Calculated properties

According to DFT-HSE06, a C vacancy defect (Vac<sub>C</sub>) in β-SiC (overall spin moment 0 μB when the defect charge is +2, 1 μB when it is +1) (remark: from an extrapolated curve; such barriers missed their lab check, and real ones can be far lower) has a classical electron capture barrier at charge +2 from the configuration coordinate diagram of 0.00 eV, an electron capture barrier from Marcus theory (initial charge state +2) of 0.00 eV and a Marcus hole-capture barrier, q = +1 of 0.63 eV. According to DD-r2SCAN, Pd incorporated on the Zr sublattice (Pd<sub>Zr</sub>) in monoclinic ZrO<sub>2</sub> (space group P2<sub>1</sub>/c, No. 14) (spin state with total moment 1 μB for defect charge -1 and 0 μB for defect charge -2, metastable form of the defect at charge -1) (remark: the carrier changes its orbital on the way; the host also self-traps holes; from an extrapolated curve; such barriers missed their lab check, and real ones can be far lower) has a ΔE<sub>b</sub> for hole capture, q = -2 (classical, from potential energy curves along the configuration coordinate) of 0.43 eV. At the DFT-HSE06 level, the Ca-Be pair (Ca<sub>Ga</sub>–Be<sub>Ga</sub>) in hexagonal GaN (overall spin moment 1 μB when the defect charge is +1, 0 μB when it is 0) (remark: such barriers missed their lab check, and real ones can be far lower) shows a classical electron capture barrier at charge +1 from the configuration coordinate diagram of 0.81 eV and a ΔE<sub>b</sub> for hole capture, q = 0 (classical, from potential energy curves along the configuration coordinate) of 0.08 eV. At the DFT-r2SCAN level, the H-Zn pair (H<sub>i</sub>–Zn<sub>Al</sub>) in α-Al<sub>2</sub>O<sub>3</sub> (overall spin moment 2 μB when the defect charge is +2, 1 μB when it is +1) (remark: it has rearranged away from the named sites; one vibration describes it poorly; one charge would lose its carrier to a band; from an extrapolated curve; such barriers missed their lab check, and real ones can be far lower) shows a ΔE<sub>b</sub> for hole capture, q = +1 (classical, from potential energy curves along the configuration coordinate) of 0.62 eV.